Computed values

* α-cristobalite SiO2(101) with 4.9 F per nm², ligand transfer F* + AlCl(CH3)2 → CH3* + AlFCl(CH3), which hands CH3 to a top Si atom (originally bonded to 3 O and 1 F), 1.63 nm² cell: r2SCAN+rVV10 (remark: this method missed its lab check on barriers; a higher saddle may lie on the way) activation barrier (from the adsorbed state) 0.84 eV, transition-state energy (relative to the separated reactants) 0.25 eV, reverse barrier (from an intermediate) 1.57 eV, overall barrier (largest rise from any state to a later one, desorption included) 0.84 eV
* clean Si(001)-2×1, reaction SiCl2(g) → SiCl2* (addition to dangling bonds; the Si atom bridges the two sites) at the two atoms of one dimer (bare Si and bare Si), 2.36 nm² cell: r2SCAN+rVV10 (remark: this method missed its lab check on barriers; no saddle was found) activation barrier (from the start of the path) 0.00 eV
* bare monoclinic HfO2(-111), reaction HfCp(NMe2)3 → Hf(C5H5)(NMe2)2* + NMe2* (dissociative adsorption), 1.31 nm² cell: RPBE//r2SCAN+rVV10 (remark: r2SCAN+rVV10 missed its lab check on barriers; a higher saddle may lie on the way; a more strongly bound state lies off this path; the saddle covers only a later part of the step; the saddle may be that of another motion) activation barrier (from the adsorbed state) 0.10 eV, overall barrier (largest rise from any state to a later one) 1.15 eV
* otherwise H-covered Si(001)-2×1, with its top two layers of Ge, reaction B2H6(g) → BH3* + BH3(g) (dissociative adsorption) at the two atoms of one dimer (bare Ge and bare Ge), surface supercell of 2.36 nm²: rev-vdW-DF2//r2SCAN+rVV10 (remark: r2SCAN+rVV10 missed its lab check on barriers; a lower path may exist; the products lie above the transition state; the saddle covers only part of the step) activation barrier (from the adsorbed state) 0.61 eV, transition-state energy (relative to the separated reactants) 0.29 eV, overall barrier (largest rise from any state to a later one, desorption included) 1.16 eV